Calculated properties

r²SCAN run on SrAu2In [R-3m] finished: Au 5d orbital occupancy per atom = 9.7, band center ε_5d − E_F of occupied Au states = -4.69 eV, In 5s orbital occupancy per atom = 1.5, band center ε_5s − E_F of occupied In states = -5.80 eV, In 5p orbital occupancy per atom = 2.7, band center ε_5p − E_F of occupied In states = -2.88 eV
r²SCAN run on GaRh3O6 [P2/m] finished: O 2p orbital occupancy per atom = 4.8, band center ε_2p − E_F of occupied O states = -5.07 eV
r2SCAN+U+rVV10 run on Rb6VCl8 [Fm-3m] finished: Rb 4p orbital occupancy per atom = 6.0, DOS-weighted average of E − E_VBM over occupied Rb 4p states = -10.76 eV, V 3d orbital occupancy per atom = 3.6, DOS-weighted average of E − E_VBM over occupied V 3d states = -0.70 eV, Cl 3p orbital occupancy per atom = 5.7, DOS-weighted average of E − E_VBM over occupied Cl 3p states = -3.09 eV
r2SCAN+rVV10 run on C18H14Cl2CoN2 [P2/c] finished: C 2p orbital occupancy per atom = 2.8, DOS-weighted average of E − E_VBM over occupied C 2p states = -5.37 eV, Cl 3p orbital occupancy per atom = 5.6, DOS-weighted average of E − E_VBM over occupied Cl 3p states = -2.22 eV